Calculated properties

## first TS of the aqueous Sn(OH)-OSnOH + HCl reaction (Sn-O bond breaking, cluster model of SnO), 3 further explicit waters, etchant at 1 mol/L, its parts already together, a path on which the metal first binds the new group; at this point: Sn-Cl forms, Sn-O breaks and H transfer
ωB97M-V/SMD//B3LYP-D4 results
Sn-O Wiberg bond order (bond to the leaving group): 0.49
net atomic charge of the tin centre from intrinsic atomic orbitals: 1.10 e
charge of the departing O atom in the intrinsic atomic orbital basis: -0.86 e
bond order (Wiberg) of the nascent Sn–Cl bond: 0.21

## first intermediate in the aqueous cleavage of the Sn-O bond of Sn(OH)3-OSn(OH)2CH3 (a cluster model of a tin-oxo resist) by H2O2 (keeping its O-O bond), 3 further explicit waters, etchant at 1 mol/L, a path on which the metal first binds the new group; at this point: with the bond whole and a new group other than water on the metal
ωB97M-V/SMD//B3LYP-D4 results
Sn-O Wiberg bond order (bond to the leaving group): 0.40